- insertion YCl3(g) + SiH2(g) → Y(SiH2Cl)Cl2(g): ωB97X-D3(BJ) (remark: the bond is only partly broken in the product) q_Hirshfeld(Y) in the product 0.67 e, q_Hirshfeld(Si) in the product 0.13 e